Simulation summary

[PBEsol] Pb2ZrTiO6 (P4/mmm), at 7.5 GPa: theoretical smallest direct gap = 1.579 eV
[PBEsol] ordered Mg0.2Zn0.8S0.6Se0.4 (#160), ε_biax = -2.4% in the (0001) plane: theoretical band gap = 1.59 eV
[PBEsol] Gd1 La1 Pd4 (#216), ε_biax = +1% in the (001) plane: magnetic moment = 1.17 μB/atom
[PET-OMat-S (machine-learned potential)] Bi1 Br1 Cl5 Cs2 In1 (#107), -0.75% uniaxial strain parallel to [001]: volume = 39.2 Å³/atom